formula & system & theory & remark & core-level Hf 4f7/2 binding energy (from the vacuum level of the adsorbate-free surface, calibrated to one measured line) [eV] \\
\hline
bare (-111) surface of monoclinic HfO₂ & surface Hf atom (bonded to 6 O, and to Br of the adsorbate; 1.3 Å below the adsorbate-free surface's top heavy atom) beside reacted HBr (split into Br (on Hf) and H (on O)), coverage 0.76 × 10¹⁴ cm⁻² & PBEsol ΔSCF on r2SCAN+rVV10 geometries & its lab check passed, but had no case like this; its calibration, in a metal, may not carry over; other products may be lower; less sure for a transition metal in a compound & 21.31 \\
a-SiO₂ functionalized with OH at 4.1 groups/nm² & Hf atom (bonded to 4 O, and to O of the surface) of intact adsorbed Hf(OMe)4, coverage 0.69 × 10¹⁴ cm⁻² & HSE06 ΔSCF on r2SCAN+rVV10 geometries & its lab check passed, but had no case like this; one small patch, and a learned potential made the glass; the surface is metastable, as it has a lower form; its calibration, in a metal, may not carry over; less sure for a transition metal in a compound & 22.02 \\